Calculated properties

Pt3Nd7 (P6_3mc) by r²SCAN -> shear modulus 17 GPa, Young's modulus 45 GPa
Nb4TiBaO13 (Cmcm) by r2SCANh -> magnetic moment 0.00 μB per atom
VCu3Se2S2 (Cmm2) by r²SCAN -> electron mass in the lightest direction 1.96 mₑ, electron mass in the heaviest direction 2.31 mₑ, electrons' distance to the next band at their edge 0.28 eV, electrons' least distance to the next band, among the states near their edge 0.08 eV, distance from the electrons' edge to the other spin's 0.00 eV, hole mass in the lightest direction 0.80 mₑ
GaTi3N (Pm-3m) by r²SCAN -> density 5.51 g/cm³, energy above competing phases 111 meV/atom, cohesive energy 5.40 eV/atom, states at Fermi level 0.82 per eV per atom
SnY3C (Pm-3m) by the Boltzmann equation for a metal (r2SCAN, scaled by Ziman's formula, with PBEsol's spin-orbit correction) -> phonon-limited resistivity at 77 K by Ziman's formula in r2SCAN, with any correction for spin-orbit coupling 5.12 μΩ cm
Fe17O18 (P-1) by r2SCAN+U -> bulk modulus 166 GPa
In2NiCa(170) slab (Cmcm), NSP calculation by r²SCAN -> surface energy 0.85 J/m²
Al2MgGeN4 (Pmn2_1) by G0W0 with spin-orbit coupling -> calculated band gap 5.48 eV